Calculated properties

Calculations on Se on C's site in C in Fd-3m (charge +2) with r2SCAN meta-GGA yield an off-center displacement of Se of 0.00 Å.

With HSE06 hybrid DFT, we obtain for the polar Pca2₁ phase of Hf₀.₅Zr₀.₅O₂ with 18.8 cat.% Al and compensating vacancies on 4.69% of O sites (fully relaxed, single Hf₁₃Zr₁₃Al₆O₆₁ SQS) (remark: not checked against measurements) a bulk modulus (Voigt–Reuss–Hill average) of 134 GPa and a shear modulus (Voigt–Reuss–Hill average) of 85 GPa.

Calculations on C_Si at the perfect screw dislocation in Si in #227 (Burgers vector 1/2⟨110⟩, line along ⟨110⟩, core structure: glide set, reconstructed with a double period, one defect per 15.4 Å of line) with dielectric-dependent r2SCAN hybrid on r2SCAN geometries (remark: the same calculation in r2SCAN missed its lab check) yield a dislocation binding energy of the defect with charge 0, positive if attractive of 0.29 eV.

Calculations on a Ga atom (bonded to 4 O; 3.53 Å from the defect) at an O vacancy holding one H (charge -1; as H on metal; the missing O was bonded to 1 In and 3 Zn; nearest metals Ga at 1.5 Å, In at 1.8 Å, Zn at 2.5 Å, Zn at 2.6 Å and Zn at 3.3 Å) in amorphous indium gallium zinc oxide with an atomic ratio of In:Ga:Zn = 1:1:4 with r2SCAN meta-GGA (remark: such values missed their lab check; a learned potential made the glass; metals trap two of the electrons, and in HSE06 such forms are almost never as stable as charge +1) yield a nuclear quadrupole coupling constant C_Q of ⁷¹Ga of -13.0 MHz and a η (EFG) of 0.43.

Calculations on m-HfO₂(001) with 7.6 bridging OH nm⁻², after Br substitution of 3.8 OH nm⁻² (1.05 nm^2 surface supercell) with HSE06//r2SCAN+rVV10 yield a ΔV_vac relative to the unmodified surface, referenced to the bulk-like potential in the slab interior of 1.08 eV.

Calculations on the gas-phase reaction Mo(NEtMe)5 → Mo(NHMe)(NEtMe)4 + C2H4 with PBE0-D3(BJ) (remark: not checked against measurements) yield a molar enthalpy of reaction, Δ_rH_m, at 298 K of 77.5 kJ/mol and a ΔS of reaction at T = 298 K and p = 1 bar of 158 J/(mol K).

With rev-vdW-DF2, we obtain for H₂/Mo(111) (remark: this method missed its lab check) an E_ads (negative if bound) of -0.22 eV.

With HSE06-D3(BJ)//r2SCAN+rVV10, we obtain for the reaction MoO2Br2 → MoO2Br* + Br* on a-Ta₂O₅ with a surface OH coverage of 4.7 per nm² (simulation cell cross-section 1.27 nm²) (remark: r2SCAN+rVV10 missed its lab check on barriers; a higher saddle may lie on the way; includes a surface proton's move; one patch of a glass that a learned potential made; other bonds change too; the saddle may be that of another motion; the slab has a lower form) a surface reaction barrier starting from the adsorbed state of 0.12 eV.